Computed values

Task: estimate the PBEsol result for Nb2Ir3Co3 (space group P-6m2) (on the lattice of Mo2Ir3Co3).
Answer: total magnetic moment per atom 0.04 μB/atom

Task: estimate the r2SCAN result for MnNi2 (space group Pnma) (on the lattice of MnPd2).
Answer: total magnetic moment per atom 0.10 μB/atom

Q: What does HSE06 give for FeCo6Ga3 (space group P21/m) (+3% uniaxial strain along [100])?
A: The total magnetic moment per atom is 1.22 μB/atom.

Q: What does HSE06 give for Ni4Co (space group I4/m)?
A: The total magnetic moment per atom is 1.05 μB/atom.